Simulation summary

| Compound | Space group | Functional | Remark | Result |
|---|---|---|---|---|
| Ta (110) | Im-3m | r2SCAN | on (110), with the saddle 0.58 eV below the gas | DFT-r2SCAN reaction barrier for H2O dissociation starting from the free molecule and clean surface 0.00 eV |
| ErNiAl4 | Cmcm | r2SCAN | - | volumetric mass density 5.51 g/cc; formation energy with respect to competing phases -1 meV per atom; DOS(EF) 0.31 per eV per atom |
| Bi4GeSe7 | P-3m1 | r2SCAN+rVV10 | - | bulk elastic modulus 36 GPa |
| YPtGe (101) | Pnma | r2SCAN | - | surface formation energy 1.2 J/m2 |